WFe₂Ba₃O₉ [P6₃mc] was studied in r2SCAN+U, where its piezoelectric charge coefficient d33 along the direction of its maximum equals 5.5 pC/N, its maximum longitudinal piezoelectric stress coefficient equals 0.92 C/m², its highest e31,f of a substrate-clamped film equals 0.51 C/m², its hydrostatic piezoelectric charge coefficient equals 5.3 pC/N, its algebraically smallest principal piezoelectric strain constant under a polar-axis field equals 1.4 pC/N and its highest piezoelectric charge constant in shear equals 11.3 pC/N.
orthorhombic GaFeO₃ [Pna2₁] was studied in r2SCAN+U, where its piezoelectric charge coefficient d33 along the direction of its maximum equals 4.0 pC/N, its maximum longitudinal piezoelectric stress coefficient equals 0.63 C/m², its highest e31,f of a substrate-clamped film equals 0.72 C/m², its hydrostatic piezoelectric charge coefficient equals 0.6 pC/N, its algebraically smallest principal piezoelectric strain constant under a polar-axis field equals -3.3 pC/N and its highest piezoelectric charge constant in shear equals 6.2 pC/N.
Within r2SCAN+U, ZnNi3B4O10 [P1] is found to have a piezoelectric charge coefficient d33 along the direction of its maximum of 4.8 pC/N, a maximum longitudinal piezoelectric stress coefficient of 0.40 C/m², a highest e31,f of a substrate-clamped film of 0.69 C/m², a hydrostatic piezoelectric charge coefficient of 2.4 pC/N and a highest piezoelectric charge constant in shear of 10.5 pC/N.
Cu2MnSiS4 [Pmn21] was studied in r²SCAN, where its piezoelectric charge coefficient d33 along the direction of its maximum equals 3.4 pC/N, its maximum longitudinal piezoelectric stress coefficient equals 0.31 C/m², its highest e31,f of a substrate-clamped film equals 0.29 C/m², its hydrostatic piezoelectric charge coefficient equals 0.3 pC/N, its algebraically smallest principal piezoelectric strain constant under a polar-axis field equals -2.11 pC/N and its highest piezoelectric charge constant in shear equals 4.7 pC/N.
Within r²SCAN, Zn3MnS4 [P3m1] is found to have a piezoelectric charge coefficient d33 along the direction of its maximum of 2.3 pC/N, a maximum longitudinal piezoelectric stress coefficient of 0.17 C/m², a highest e31,f of a substrate-clamped film of 0.20 C/m², a hydrostatic piezoelectric charge coefficient of 0.6 pC/N, an algebraically smallest principal piezoelectric strain constant under a polar-axis field of -1.5 pC/N and a highest piezoelectric charge constant in shear of 4.97 pC/N.
MnAg₂SiS₄ [I-4] was studied in r²SCAN, where its piezoelectric charge coefficient d33 along the direction of its maximum equals 9.0 pC/N, its maximum longitudinal piezoelectric stress coefficient equals 0.34 C/m², its highest e31,f of a substrate-clamped film equals 0.44 C/m², its hydrostatic piezoelectric charge coefficient equals 0.0 pC/N and its highest piezoelectric charge constant in shear equals 20.3 pC/N.